Simulation summary

monoclinic ordered Sc0.25Ga0.5Al0.25N in Pm, at 6 GPa by r²SCAN (remark: doubtful) → direction-averaged hole mass mh (harmonic mean) 1.124 m0
C46H26Br6N8O12 in P-1, at 1 GPa by SOGGA (remark: doubtful) → direction-averaged hole mass mh (harmonic mean) 4.321 m0
tetragonal Rb2CdTiO4 in I-4 by r²SCAN (remark: doubtful) → direction-averaged hole mass mh (harmonic mean) 3.551 m0
La2Zr2O7 pyrochlore, +2% biaxial strain in the (001) plane, other dimensions held by SCAN → direction-averaged hole mass mh (harmonic mean) 0.832 m0
triclinic C4H4Cl2 in P-1, at 1.5 GPa by TASK (remark: doubtful) → direction-averaged hole mass mh (harmonic mean) 3.261 m0
rhombohedral Sc6WO12 in R-3, +1% uniaxial strain along [1-100] by PBEsol → direction-averaged hole mass mh (harmonic mean) 1.081 m0, strain energy Es 0.540 meV per atom, uniaxial stress (tension positive) 1.729 GPa
monoclinic SrPbNb4O12 in P2/m by PBEsol (remark: doubtful) → direction-averaged hole mass mh (harmonic mean) 2.701 m0
Hf3ZrO8 in P-4m2, -3% biaxial strain in the (001) plane, other dimensions held by GLLB-SC → direction-averaged hole mass mh (harmonic mean) 1.073 m0
monoclinic ordered In0.8Al0.2N in Cm by r²SCAN → direction-averaged hole mass mh (harmonic mean) 0.172 m0
CO2 in Pbcn, at 4.5 GPa by TASK (remark: doubtful) → direction-averaged hole mass mh (harmonic mean) 2.505 m0
Pb2SnSiAs4 in I-4 by GLLB-SC (remark: doubtful) → direction-averaged hole mass mh (harmonic mean) 0.563 m0
Ba4Hf3S10 in I4/mmm by PBEsol → direction-averaged hole mass mh (harmonic mean) 0.748 m0